Calculated properties

AgMn$_{2}$FeSe$_{4}$ [P$\bar{4}$2m, tetragonal]; HSE06; theoretical band gap 1.77 eV
CsLiNb$_{2}$O$_{6}$ [P$\bar{3}$, trigonal]; HSE06; theoretical band gap 5.44 eV
inverse spinel NFO [Imma, orthorhombic]; r2SCAN+U; theoretical band gap 1.70 eV
sodium aurate [Cmcm, orthorhombic]; HSE06; theoretical band gap 2.77 eV
NaGa$_{2}$H$_{7}$ [P2$_{1}$, monoclinic]; HSE06; theoretical band gap 6.22 eV
CsCuZnSe$_{2}$ [Cccm, orthorhombic]; HSE06; theoretical band gap 2.49 eV
LiCdBr$_{3}$ [P3m1, trigonal]; r2SCAN+D4; theoretical band gap 3.09 eV
CsFe3(SeO3)2F6 [P-3m1]; r2SCAN+U; theoretical band gap 2.61 eV
AlSbF$_{6}$ [R$\bar{3}$, rhombohedral]; r2SCAN; theoretical band gap 5.12 eV
(SCl$_{3}$)(BCl$_{4}$) [R3m, rhombohedral]; HSE06; theoretical band gap 3.28 eV
SrUO4 [R-3m]; HSE06; theoretical band gap 3.55 eV
La$_{4}$O$_{4}$Te$_{3}$ [Amm2, orthorhombic]; HSE06; theoretical band gap 1.27 eV